Crystal, Space group, System, Functional, Remark, Result
In-Zn-O in the amorphous phase (In:Zn at. ratio 5:1), -, "O atom (bonded to 4 In; 2.68 Å from the defect) at an O vacancy holding one H (charge +1; as H on metal; the missing O was bonded to 4 In; nearest metals In at 2.1 Å, In at 2.2 Å, In at 2.2 Å, In at 2.4 Å and In at 3.8 Å)", LAK on r2SCAN geometries, such values missed their lab check; a learned potential made the glass; includes a lasting rearrangement of the glass, ¹⁷O quadrupolar coupling constant C_Q 2.54 MHz
corundum (alumina), -, "Cu at an interstitial site adjacent to substitutional C on the O site (Cu(i)–C(O)), C1-symmetric defect with net charge 0", RPBE at r2SCAN's lattice, -, average C–Al bond length over 3 bonds to the defect C 1.918 angstrom
"Si(100)-(2×1), with one NH2 and one H on each dimer, and every NH2 on the same side of the row", -, "recoil ejection of H from the surface, kick along the outward normal to the H atom, which has 1 H-Si bond to the surface and lies 0.89 Å below the highest atom, 1.18 nm² cell at 0 K", DFT-r2SCAN, Bader's method divides the host's own bonds unreliably, average QTAIM charge of the Si atoms directly bonded to it before the impulse 0.56 e
As dangling bond (backed by two Ga) with O in place of the As near the interface of Al2O3 on As-terminated GaAs(001), -, "in the GaAs, 0.7 Å away from interface 1 with Al2O3, top (001) face, arsenic termination", DFT-r2SCAN, one site in one model; one charge is only metastable; the carrier is trapped on other atoms nearby; the same calculation in HSE06 missed its lab check, defect transition level (+1/0) above EV of GaAs -0.26 eV
"SiH(NMe2)3 adsorbed on fluorinated anatase TiO2(101), with 5.2 terminal F and 5.2 bridging F per nm²", -, "non-dissociative adsorption, θ = 0.86 nm⁻²", r2SCAN+rVV10, "the gap nearly closes, so it's sensitive to the cell and method; at best metastable, as a reacted form is lower in r2SCAN+rVV10", "Q_Bader(adsorbate), net 0.61 e; adsorption-induced change in vacuum level, ΔE_vac -2.24 eV; unsigned net spin moment of the adsorbate by Hirshfeld population analysis 0.57 μ_B"
PdSi, Pnma, "free-standing 0.84 nm thick (100) film, 12 atomic layers, both faces Si-terminated and cut 0.97 Å above the next Pd layer", RPBE on rescaled r2SCAN geometries, this method missed its lab check on elements' work functions, electron work function 4.70 eV
Ga-Zn-O in the amorphous phase (Ga:Zn at. ratio 2:1), -, "O atom (bonded to 2 Ga and 1 Zn; 2.87 Å from the defect) at an O vacancy holding one H (charge +1; as H on metal; the missing O was bonded to 2 Ga and 1 Zn; nearest metals Ga at 1.7 Å, Zn at 2.0 Å, Ga at 2.5 Å, Zn at 2.9 Å and Ga at 3.1 Å)", LAK on r2SCAN geometries, such values missed their lab check; a learned potential made the glass; includes a lasting rearrangement of the glass, ¹⁷O quadrupolar coupling constant C_Q 4.33 MHz
the reaction CH3C(CH)NCCHN* → CH2C(CH)NCCHN* + H* on Co/Si-terminated CoSi2(110), -, -, harmonic transition-state theory on r2SCAN+rVV10//rev-vdW-DF2, the same calculation in rev-vdW-DF2 missed its lab check on barriers, "log10 k_fwd (s⁻¹) at 200 °C 4.9; log10 k_fwd (s⁻¹) at 300 °C 6.1; log10 k_fwd (s⁻¹) at 400 °C 7.0; lg(k_rev/s⁻¹) at 300 °C, site-normalised, unit coverages 8.5"
"silanol-terminated SiO2(101) in the α-cristobalite structure, αOH = 4.9 OH/nm² (single silanols only)", -, "reaction O-Co(C5H5)* + NH3 → O-Co(NH2)* + CpH (co-reactant's ligand exchange; following O-H* + CoCp2 → O-Co(C5H5)* + CpH; the grafted Co is bonded to one O and one OH of the surface), lateral cell area of 1.63 nm²", rev-vdW-DF2//r2SCAN+rVV10, not checked against measurements; its electronic state is in doubt; the reference surface isn't in its lowest form, "precursor-state adsorption energy before reaction (negative = bound) -1.43 eV; energy of the separated products relative to the separated reactants 1.46 eV; reaction energy for the lowest-energy site found, between separated reactants and separated products 1.13 eV; reaction energy to the adsorbed product state, referenced to the separated reactants, before desorption -0.08 eV"
TiN(001)/a-HfO2/TiN(001) stack, -, N atom (bonded to 6 Ti at 1.97 to 2.46 Å; 2.1 Å from the defect's centre; 4.0 Å into the electrode from the electrode's other outer plane) at interstitial O (3.2 Å into the electrode from the electrode's outer plane) in a stack, PBEsol ΔSCF on r2SCAN geometries, "atoms' shifts narrowly missed their lab check; one small model of the interface; the stack has a lower, rebuilt form", change in the same atom's N 1s binding energy on introducing the defect -0.72 eV; initial-state contribution to the N 1s core-level shift relative to the same atom without the defect -0.47 eV; final-state contribution to the N 1s core-level shift relative to the same atom without the defect -0.25 eV
reaction Rh(EtCp)(cod)* + O* → Rh(EtCp)* + cyclo[CH(O)CH2CH2CHCHCH2CH2CH]* on Rh(211), -, "cod: 1,5-cyclooctadiene", harmonic transition-state theory on RPBE//rev-vdW-DF2, "an adsorbate's ring lies on the surface, and has nearly left its metal; the barrier may be far too high, as the path may not begin at the reactant's lowest pose; only an estimate, as no saddle converged", "log10 k_fwd (s⁻¹ per site, unit coverages) at 200 °C -13.1; log10 k_fwd (s⁻¹ per site, unit coverages) at 300 °C -8.7; log10 k_fwd (s⁻¹ per site, unit coverages) at 400 °C -5.6; lg(k_rev/s⁻¹) at 300 °C, site-normalised, unit coverages -19.8"
Si0.5Ge0.5(100)(2×1) surface with one hydrogen atom bonded to each end of every dimer, -, "C atom (in C4H13N2Si; bonded to 3 H and N; one of 4 alike) of the adsorbed product of the step Si-H* + SiH(NMe2)3 → Si-SiH(NMe2)2* + HNMe2, 0.82 nm⁻² coverage", PBEsol ΔSCF on r2SCAN+rVV10 geometries, not checked against measurements; one random arrangement of the alloy; the product may have lower forms, C 1s binding energy shift with respect to C bound to 3 H and one N in gaseous tris(dimethylamino)silane -0.75 eV
"P(CH3)3(ads) → P(CH3)2(ads) + CH3(ads) on η2-phase CuAl(001), Al/Cu-terminated, Miller indices referred to axes b < c < a", -, -, rev-vdW-DF2, not checked against measurements, ΔE of reaction with adsorbates at infinite separation -0.59 eV
CH2CH2I adsorbed on Ir(111) already carrying 11.6 F adatoms per square nanometre, -, lateral cell area: 1.03 nm², optB88-vdW//rev-vdW-DF2, the same calculation in rev-vdW-DF2 missed its lab check on clean surfaces, "ΔEf (vs. CH4(g), HI(g), H2(g)) -0.74 eV; coverage-induced change in adsorption energy from the clean surface (positive if weaker) -1.14 eV"
"In-Ga-Zn oxide (amorphous, 3:2:1 metal atomic ratio)", -, "O atom (bonded to 1 In and 2 Ga; 2.79 Å from the defect) at an O vacancy holding one H (charge -1; as H on metal; the missing O was bonded to 2 In and 2 Ga; nearest metals Ga at 1.6 Å, Ga at 1.7 Å, In at 2.5 Å, In at 2.9 Å and In at 3.5 Å)", DFT-r2SCAN, "such values missed their lab check; a learned potential made the glass; metals trap two of the electrons, and in HSE06 such forms are almost never as stable as charge +1; includes a lasting rearrangement of the glass", ¹⁷O quadrupolar coupling constant C_Q 4.47 MHz; ηQ 0.71
La-doped polar orthorhombic HfO2 (Pca2₁) with La on 6.25% of cation sites and charge-compensating vacancies on 1.56% of O sites, -, "(111) epitaxial film, biaxial strain of -2%, alloy modelled by one Hf30La2O63 SQS, spatially uniform switching via a tetragonal structure", HSE06 on r2SCAN+rVV10 geometries, -, calculated bandgap (at the transition state) 5.2 eV
"ZnO:Li,Al (4.17 and 4.17 cat%, respectively), layered hexagonal structure with the layers fixed flat", -, "stress-free, Zn44Li2Al2O48 SQS supercell, one configuration", r2SCAN+rVV10, -, ECN of O 4.4; average length of bonds to O 2.010 angstrom
wurtzite cadmium selenide, -, Ag at an interstitial site (Ag(i)), DD-RSH-CAM, -, "d_min(Ag–Se), q = +1 2.77 angstrom"
reaction Ti(N(CH3)2)2Cl2* → Ti(N(CH3)2)2Cl* + Cl* on Si-terminated C54-TiSi2(111) precovered with 13.9 H per nm², -, lateral cell area: 1.36 nm², harmonic transition-state theory on RPBE//rev-vdW-DF2, "the surface itself rearranges; may include a further rebuilding of the surface; any barrier to entering the layer is left out; may be too fast, as any rise to the separated fragments isn't counted", "log10 of the reactive sticking probability at 300 °C, assuming no blocking by the layer -22.2"
isolated slab with 8 metal-atom layers built from bulk P42/nmc HfO2 in the (112) orientation, -, "indexing cell 3.6 Å × 3.6 Å × 5.2 Å, NH3 uptake of 1 per 36 Å² per side", r2SCAN+rVV10, not checked against measurements; it may have no barrier to the lower form; only metastable, absolute in-plane shear surface stress parallel to the 5.04 Å cell edge 0.76 N/m
amorphous InGaZnO4 with 6.9 OH per nm², -, "band of the bend of OH bonded to two Zn (mixed with the bend of OH bonded to Ga and In; the lower in wavenumber of 2 such; one mode per cell) at the reacting site before the step O-H* + O-AlMe2* → (O)2AlMe* + CH4 (earlier: AlMe3 monomer binds at O-H and loses Me as CH4), 1.2 nm² cell", r2SCAN+rVV10, "such values missed their lab check in r2SCAN+rVV10; one small patch, and a learned potential made the glass; noisy force constants", harmonic vibrational frequency 784 cm⁻¹; harmonic band position after H → D exchange 573 cm⁻¹
GaP (gallium phosphide), F-43m, "PKA on the Ga sublattice, 144-atom simulation box at 0 K, individual trajectory at recoil energy 13.1 eV, 4 bonded P neighbours, impulse along [-1 1 0.2] at 43° to the direction towards one of them, Ga atom 3.8 Å forward along the recoil axis and 0.5 Å off it", r2SCAN molecular dynamics, -, recoil atom kinetic energy after 6.77 fs 12.29 eV; recoil atom kinetic energy after 8.7 fs 11.81 eV; recoil atom kinetic energy after 12.68 fs 10.61 eV; recoil atom kinetic energy after 19.11 fs 8.87 eV; recoil atom kinetic energy after 26.09 fs 7.65 eV; recoil atom kinetic energy after 39.08 fs 5.41 eV
C2H5 adsorbed on Al-terminated Ni2Al3(10-11), -, -, r2SCAN+rVV10//rev-vdW-DF2, the same calculation in rev-vdW-DF2 missed its lab check, E_form using CH4 gas and H2 gas as references 0.55 eV
protolytic elimination of C2H6 from Al(C2H5)I2 + HI to form AlI3 in the gas phase, -, -, PW6B95-D3(BJ)//ωB97X-D3(BJ), -, ΔH_rxn at 298 K -141.7 kJ/mol